Computed values

the gas-phase adduct of Si(OCH<sub>3</sub>)<sub>3</sub>(OH) with H<sub>2</sub>O preceding protonolysis to Si(OCH<sub>3</sub>)<sub>2</sub>(OH)<sub>2</sub> and CH<sub>3</sub>OH (S = 0) was studied in ωB97X-D3(BJ), where its hydrogen–oxygen distance for the bond that the reaction forms equals 1.95 Å and its H-O MBO (bond formed on reaction) equals 0.04.